Relaxed structures from a DFT study of Mo on Si's site in SiC (P63mc); 4H polytype, on the quasi-cubic site of Si

They can include metastable forms, forms that only their symmetry keeps from distorting, and reference structures, such as a clean host or a free molecule. Many lattices were held, and may come from another functional. Learned potentials proposed many of the starting structures, and made any amorphous part.

A supercell with the defect (80 C, 1 Mo and 79 Si atoms, charge +1, net moment 1 μB), relaxed in HSE06:
160
Lattice="-6.1558 10.6622 0 7.6948 -2.6655 -10.0772 -12.3116 -5.3311 0" pbc="T T T"
Si -3.094 -5.333 -10.076
Si -0.058 -5.345 -10.065
Si -1.547 -2.664 -10.076
Si 1.526 -2.613 -10.063
Si 4.633 -2.633 -10.071
Si 0.005 0.003 -10.074
Si -4.641 2.636 -10.072
Si -1.499 2.629 -10.068
Si 0.056 5.319 -10.069
C -6.156 -5.328 -8.187
C -3.083 -5.331 -8.186
C -7.693 -2.665 -8.186
C -4.616 -2.665 -8.187
C -1.54 -2.664 -8.187
C 1.536 -2.654 -8.182
C 4.621 -2.662 -8.189
C -9.23 -0.001 -8.187
C -6.155 -0.002 -8.187
C -3.077 0.001 -8.188
C 0 0.005 -8.186
C 3.078 0.002 -8.188
C -10.772 2.665 -8.189
C -7.696 2.664 -8.188
C -4.619 2.662 -8.19
C -1.537 2.666 -8.187
C 1.542 2.666 -8.187
C -6.168 5.33 -8.185
C 0.005 5.332 -8.187
C -3.102 5.344 -8.141
Si -4.62 -6.22 -7.558
Si -6.155 -3.552 -7.557
Si -3.081 -3.554 -7.558
Si -0.005 -3.551 -7.556
Si -7.694 -0.891 -7.557
Si -4.617 -0.89 -7.558
Si -1.539 -0.887 -7.558
Si 1.537 -0.877 -7.55
Si 4.618 -0.881 -7.557
Si -9.234 1.775 -7.557
Si -6.161 1.771 -7.557
Si -3.078 1.775 -7.558
Si 0.005 1.777 -7.552
Si 3.08 1.778 -7.556
Si -7.706 4.439 -7.554
Si -1.523 4.436 -7.554
Si 1.547 4.44 -7.553
Si 0.004 7.111 -7.556
Si -4.646 4.428 -7.539
Si -3.078 7.142 -7.54
C -7.699 -6.22 -5.664
C -9.236 -3.554 -5.661
C -6.157 -3.553 -5.658
C -3.079 -3.554 -5.659
C -10.773 -0.889 -5.66
C -7.696 -0.889 -5.661
C -4.618 -0.889 -5.659
C -1.539 -0.887 -5.664
C 1.537 -0.885 -5.659
C -12.313 1.778 -5.663
C -9.235 1.776 -5.662
C -6.157 1.777 -5.663
C -3.08 1.781 -5.667
C -0.002 1.779 -5.66
C -10.775 4.441 -5.664
C -7.696 4.44 -5.664
C -4.625 4.44 -5.655
C -1.542 4.445 -5.665
C -6.153 7.107 -5.664
C -3.08 7.115 -5.655
Si -3.076 0.005 -5.05
Si -6.16 -5.334 -5.049
Si -7.698 -2.665 -5.044
Si -4.617 -2.664 -5.043
Si -1.534 -2.665 -5.049
Si -12.31 0.003 -5.039
Si -9.234 0.001 -5.038
Si -6.158 0.002 -5.045
Si -0.001 0.003 -5.038
Si 3.077 0.002 -5.038
Si -13.848 2.669 -5.036
Si -10.772 2.665 -5.041
Si -7.696 2.665 -5.041
Si -4.619 2.664 -5.037
Si -1.54 2.667 -5.04
Si 1.538 2.667 -5.038
Si -9.232 5.327 -5.049
Si -6.16 5.331 -5.037
Si -3.081 5.334 -5.041
Si -4.618 8.002 -5.035
C -12.312 0 -3.151
C -6.156 0.005 -3.151
C -3.075 0.01 -3.161
C -7.692 2.664 -3.152
C -1.539 2.668 -3.152
C -12.319 5.324 -3.16
C -9.224 5.323 -3.16
C -3.077 5.33 -3.152
C -7.681 7.992 -3.159
C -9.233 -5.332 -3.148
C -10.775 -2.666 -3.149
C -7.701 -2.668 -3.149
C -4.615 -2.666 -3.121
C -9.234 0 -3.147
C 0.001 0 -3.148
C -13.849 2.663 -3.149
C -10.771 2.664 -3.15
C -4.616 2.665 -3.15
C -6.154 5.33 -3.15
C -4.613 7.996 -3.149
Si -3.045 -1.76 -2.561
Si -10.77 6.186 -2.563
Si -10.771 -4.442 -2.52
Si -7.697 -4.445 -2.524
Si -12.312 -1.775 -2.521
Si -9.242 -1.775 -2.52
Si -6.177 -1.764 -2.549
Si -13.85 0.887 -2.521
Si -10.773 0.888 -2.52
Si -7.698 0.893 -2.521
Si -4.614 0.891 -2.525
Si -1.533 0.895 -2.524
Si -12.311 3.548 -2.523
Si -9.229 3.547 -2.525
Si -15.385 3.553 -2.52
Si -6.154 3.553 -2.521
Si -3.076 3.555 -2.521
Si -7.688 6.217 -2.525
Si -4.613 6.219 -2.52
Si -6.145 8.886 -2.522
C -10.747 6.108 -0.668
C -9.126 8.921 -0.671
C -10.77 -4.442 -0.623
C -12.315 -1.776 -0.625
C -9.257 -1.775 -0.623
C -6.263 -1.711 -0.633
C -13.849 0.886 -0.624
C -10.775 0.888 -0.624
C -7.707 0.902 -0.624
C -4.612 0.889 -0.626
C -1.529 0.898 -0.626
C -12.312 3.544 -0.626
C -9.225 3.537 -0.627
C -15.38 3.552 -0.624
C -6.151 3.552 -0.624
C -3.076 3.555 -0.624
C -13.848 6.218 -0.626
C -7.681 6.214 -0.625
C -4.609 6.218 -0.624
C -6.128 8.885 -0.625
Mo -10.784 7.998 -0.073
Si -13.85 -2.659 0
Si -15.386 -0.002 0
Si -12.313 -0.001 -0.001
Si -16.912 2.661 0
Si -13.852 2.657 0
Si -10.771 2.659 0
Si -4.612 2.672 0
Si -18.461 5.331 0
Si -15.395 5.324 0
Si -6.142 5.325 0
